## PoO2 (Fm-3m), Te substituting for Po, 1 in 16
HLE16 results
calculated largest spacing between adjacent energy levels near the Fermi level: 2.280 eV
calculated E_LUMO − E_HOMO: 2.280 eV

## Al2ZnW (I-4m2)
GGA-PBEsol results
remark: without LO-TO splitting
maximum zone-center phonon frequency (no LO-TO splitting): 361 cm⁻¹

## Ga2AuAgZrMg2 (P2/m)
LAK results
remark: doubtful: it includes the strain energy of another functional's geometry
ΔEf: -0.28 eV/atom

## Mo3Ti3Ge2Si (P-62m), (10-10)-oriented surface, thickness t = 18.1 Å
HSE results
D(E) averaged from about 0.2 eV below to about 0.2 eV above EF: 0.481 states/eV per atom

## Bi3SnAu3 (R-3)
MACE-MPA-0 (machine-learned potential) results
ΔEf: -0.04 eV/atom

## Sc3PTe (P21/m)
GGA-PBEsol results
volume: 21.0 Å³ per atom

## SnZrO4 (C2/c), (001)-oriented surface, thickness t = 3.8 Å
GGA-PBEsol results
E_vac − E_CBM: 4.08 eV

## AlIn3As2Sb2 (Cm)
rev-vdW-DF2 results
calculated E_LUMO − E_HOMO: 0.122 eV

## Al2Ga3N3As2 (R3m), Sn substituting for As (Sn_As) (next to 4 Ga), doped with 25% tin
GGA-PBEsol results
D(E) averaged from about 0.4 eV below to about 0.4 eV above EF: 0.225 states/eV per atom

## LiO2Cl (P42/ncm)
HSE06+D3 results
calculated E_gap: 4.53 eV

## PbRb4Br6 (R-3c), Ga substituting for Pb (Ga_Pb), 1 in every 4 substituted
HSE results
ΔE_sub: 1.33 eV

## InZnNO (Pmc21), (010)-oriented surface, thickness t = 17.4 Å
optB88-vdW results
remark: doubtful: it includes the strain energy of another functional's geometry
surface energy: 1.80 J/m²

## CuPdCo8Ni (Cm)
GGA-PBEsol results
ΔEf: 0.06 eV/atom

## InPd4Sb3 (Imm2)
HSE results
D(E) averaged from about 0.2 eV below to about 0.2 eV above EF: 0.336 states/eV per atom

## SrCaGaSi (Amm2), W substituting for Ca, 1 in 7
OFR2 results
remark: doubtful: it includes the strain energy of another functional's geometry
ΔE_sub: 4.08 eV

## MgZrRh (P4/nmm), (100) surface, 6.5 Å film
HSE results
work function Φ: 3.29 eV

## Ir2YO6 (P-31m), (11-20)-oriented surface, thickness t = 5.2 Å
HSE12s results
remark: not the ground state
net spin moment: 0.33 μ_B/atom

## Al2BP2As (I-4m2), Sb substituting for P (Sb_P), 1 in every 18 substituted
HSE results
calculated largest spacing between adjacent energy levels near the Fermi level: 1.274 eV
calculated E_LUMO − E_HOMO: 1.274 eV

## ScGe2BiTe5 (R3m), Al substituting for Ge (Al_Ge) (site 1 of 2), doped with 12.5% aluminum
r2SCAN+rVV10 results
unit cell dimension a: 4.166 angstrom
lattice parameter c: 54.09 angstrom
average nearest-neighbor distance at the 3-coordinate dopant site: 2.721 angstrom
relative change in volume per atom: -0.985 %

## CuBaAsS4 (I-4), neutral As monovacancy (V_As), 28-atom host supercell, chemical potentials taken from the elemental phases
HSE results
remark: doubtful: it includes the strain energy of another functional's geometry
E_form: 2.40 eV

## Rh4UYB4C2 (Cmmm)
r²SCAN results
net spin moment: 0.17 μ_B/atom

## FeMn2Sr3O9 (P3m1)
r2SCAN-L results
D(E) averaged from about 0.4 eV below to about 0.4 eV above EF: 0.220 states/eV per atom
spin polarisation of the electronic states near the Fermi level: 50.50 %
highest spin moment of any atom: 2.952 μ_B

## SnCa2Te3 (P-3m1), (11-20)-oriented surface, thickness t = 13.4 Å
HISS results
remark: doubtful: it includes the strain energy of another functional's geometry
surface energy: 0.48 J/m²

## Pt4NiPd4 (I4/mmm)
EAM (force field) results
Hill shear modulus: 68.00 GPa
Hill-averaged Young's modulus: 187.8 GPa
elastic stiffness constant C11: 366.7 GPa
elastic stiffness constant C12: 186.3 GPa
elastic stiffness constant C13: 235.1 GPa
elastic stiffness constant C33: 324.3 GPa

## Bi2Pd4Sr, film with its surfaces parallel to the (001) planes, ~11 Å thick, indexed on the ordered crystal's axes, outermost Bi replaced by Sn
HSE results
calculated E_gap: 0.00 eV

## VTiHf2N4 (R-3m), (11-20)-oriented surface, thickness t = 7.7 Å
SevenNet-l3i5 (machine-learned potential) results
surface energy: 2.24 J/m²

## Pb3GeSi14C2 (Pm)
GGA-PBEsol results
volume: 20.6 Å³ per atom

## spinel VMg2O4, Cd substituting for vanadium (Cd_V), 1 in every 4 substituted
r²SCAN results
ΔE_sub: 4.05 eV

## Ti3Mo4RuN8 (Cm), neutral O interstitial, 32-atom cell
GGA-PBEsol results
D(E) averaged from about 0.4 eV below to about 0.4 eV above EF: 0.344 states/eV per atom

## VWIr2 (P4/mmm), neutral Ir vacancy, 32-atom cell
HSE results
D(E) averaged from about 0.4 eV below to about 0.4 eV above EF: 0.554 states/eV per atom

## Ti6C2O (P42/mnm)
r²SCAN results
calculated E_gap: 0.00 eV

## AlZnNi4Zr2 (P-3m1)
r2SCAN-L results
D(E) averaged from about 0.2 eV below to about 0.2 eV above EF: 0.700 states/eV per atom